Computed values

Within PET-OMat-S (machine-learned potential), neutral antisite vanadium on the Co sublattice in V4Fe3Co (P4/mmm) (32 atoms per supercell, pure elements as reference) is found to have a defect formation enthalpy ΔHf of -0.2 eV.

Within r2SCAN, a neutral Li interstitial in K2PdO2 (Cmc21) (30-atom cell, from the pure elements) is found to have a defect formation enthalpy ΔHf of 1.1 eV.

Within r2SCAN, neutral antisite Ni on the Ga sublattice in NiZnGa (P42/mmc) (24 atoms per supercell, pure elements as reference) is found to have a defect formation enthalpy ΔHf of 1.0 eV.

A neutral Mo-on-Se antisite (site 4 of 4) in WTiMo2Se8 (Imm2) (24-atom cell, from the pure elements) was studied in rVV10, where its defect formation enthalpy ΔHf equals 3.4 eV.

A neutral missing Si atom in La2InSi2 (P4/mbm) (30 atoms per supercell, pure elements as reference) was studied in r2SCAN+SOC, where its defect formation enthalpy ΔHf equals 1.2 eV.

A neutral missing C atom in CrFe2GaC (P4/mmm) (30 atoms per supercell, pure elements as reference) was studied in PBEsol, where its defect formation enthalpy ΔHf equals 0.9 eV.

A neutral Ge-on-Ag antisite (site 3 of 3) in Sr2Ag4SnGe3 (P-4m2) (30-atom cell, from the pure elements) was studied in HSE06 (remark: doubtful: it includes the strain energy of another functional's geometry), where its defect formation enthalpy ΔHf equals 0.0 eV.

A neutral missing Ta atom (site 2 of 4) in Ta4NbCN4 (P3m1) (40 atoms per supercell, pure elements as reference) was studied in HSE06 (remark: doubtful: it includes the strain energy of another functional's geometry), where its defect formation enthalpy ΔHf equals 4.4 eV.